DFT results

dissociation of Al(CH₃CH(CH₃)O)(C₂H₅)* into Al(C₂H₅)* and CH₃CH(CH₃)O* on Al-terminated Al₃Ti(110)
functional: r2SCAN+rVV10//rev-vdW-DF2
remark: the same calculation in rev-vdW-DF2 missed its lab check; the saddle has no imaginary mode on a rigid slab
forward activation barrier from the adsorbed reactant: 0.57 eV

dissociation of adsorbed CH₃C(CH₂)N into adsorbed CH₃CN and CH₂ on the Si-terminated CoSi₂(111) surface
functional: optB88-vdW//rev-vdW-DF2
remark: the same calculation in rev-vdW-DF2 missed its lab check
forward activation barrier from the adsorbed reactant: 1.67 eV

Al(CH₃CH(CH₂)CH₃)(acac)* → Al(acac)* + CH₃CH(CH₂)CH₃* on the Al/Rh-terminated RhAl(110) surface, acac: acetylacetonate
functional: RPBE//rev-vdW-DF2
forward activation barrier from the adsorbed reactant: 0.22 eV

elementary step CCHCHCHCHCC* + * → CCHCHCCHCC* + H* on Mo(110)
functional: optB88-vdW//rev-vdW-DF2
remark: the same calculation in rev-vdW-DF2 missed its lab check
forward activation barrier from the adsorbed reactant: 0.66 eV

reaction RhCp(CO)* → Rh(CO)* + (Cp)* on Rh(211)
functional: optB88-vdW//rev-vdW-DF2
remark: the same calculation in rev-vdW-DF2 missed its lab check; the saddle has no imaginary mode on a rigid slab
forward activation barrier from the adsorbed reactant: 0.38 eV

surface reaction TaBr₃(a) → TaBr₂(a) + Br(a) on the N termination of ε-TaN(101̄1)
functional: r2SCAN+rVV10//rev-vdW-DF2
remark: the same calculation in rev-vdW-DF2 missed its lab check
forward activation barrier from the adsorbed reactant: 0.18 eV

reaction Si(CH3)3(N(C(CH3)(NCH3))(CH3))* → Si(CH3)2(N(C(CH3)(NCH3))(CH3))* + CH3* on Ru(0001)
functional: RPBE//rev-vdW-DF2
remark: the reactant is unbound in this method, so this means little
forward activation barrier from the adsorbed reactant: 0.82 eV

SiCl₂I₂* → SiClI₂* + Cl* on the Si-terminated NbSi₂(101̄2) surface
functional: RPBE//rev-vdW-DF2
remark: only an estimate, as no saddle converged; the reactant is unbound in this method, so this means little
forward activation barrier from the adsorbed reactant: 0.29 eV